First-principles data

Task: estimate the DFT-PBEsol result for the (010) surface of Nb2O5 (Pmmn) (6.4 Å film).
Answer: average nearest-neighbor distance 1.851 Å, vertical distance between the film's topmost and bottommost nuclei 4.570 Å and minimum nearest-neighbour distance 1.791 Å

Task: estimate the HSE06+D3(BJ) result for In<sub>2</sub>BAlN<sub>4</sub> (I-4).
Answer: computed maximum bandgap in the neighbourhood of the Fermi energy 2.605 eV and computed HOMO-LUMO gap 2.605 eV

Task: estimate the DFT-PBE result for SnMnSbAsO<sub>8</sub> (Cm).
Answer: formation energy per atom -1.30 eV/atom

Experimentally, Si0.70Ge0.30 (alloy, amorphous) has an optical gap of 1.5 eV (film, hydrogenated (a-Si1-xGex:H)).
Task: estimate the SCAN result for Ge3Si7 (Cm) (remark: doubtful: the k-points may have missed a band edge, or a crossing of bands).
Answer: computed maximum bandgap in the neighbourhood of the Fermi energy 0.872 eV and computed HOMO-LUMO gap 0.872 eV

Q: What does MACE-MPA-0 (machine-learned potential) give for a neutral S vacancy defect (Vac<sub>S</sub>) (site 2 of 2) in ZnCd<sub>3</sub>S<sub>3</sub>Se (Ima2) (32-atom cell, from the pure elements)?
A: The E<sub>f</sub> is 2.62 eV.

Q: What does DFT-r2SCAN give for a B-on-C substitution (B<sub>C</sub>) (4-fold site) in WSiC<sub>2</sub> (R3m) (1 in 14)?
A: The average DOS within approximately ±0.4 eV of the Fermi level is 0.357 states/eV per atom.

Task: estimate the DFT-r2SCAN result for As substituting for S in wurtzite MgS (P63mc) (4.17% As).
Answer: unit-cell parameter a 4.047 Å, unit-cell edge length c 6.422 Å, ⟨d<sub>NN</sub>⟩ (dopant site, 4-fold coordination) 2.601 Å and relative change in volume per atom 0.894 %

Task: estimate the PET-OMat-S (machine-learned potential) result for neutral Ta on the Ge site (Ta<sub>Ge</sub>) in Ta<sub>2</sub>SiGe (Pmm2) (32-atom cell, from the pure elements).
Answer: E<sub>f</sub> 0.81 eV

Q: What does DFT-PBEsol give for Al<sub>2</sub>InScN<sub>4</sub> (Pm)?
A: The electron band mass is 0.26 m_e.

Task: estimate the PET-OMat-S (machine-learned potential) result for Al<sub>4</sub>P<sub>3</sub>Sb (Cm).
Answer: formation energy per atom -0.46 eV/atom

Q: What does DFT-PBEsol give for a (010)-oriented surface of HfSiO<sub>4</sub> (hafnium silicate) (Cmmm) (16.3 Å film)?
A: The ionisation energy is 7.07 eV.

Task: estimate the r2SCAN+D3(BJ) result for a nanosheet of BiSbSe<sub>2</sub>Te (R3m) (1 layer) (remark: doubtful: it includes the strain energy of another functional's geometry).
Answer: formation energy per atom -0.21 eV/atom